## Pt7Ni3 (space group C2/m), spins alternating (010) planes
DFT (r2SCAN) results
density: 18.11 g/cm³
mean distance to the nearest neighbour: 2.650 Å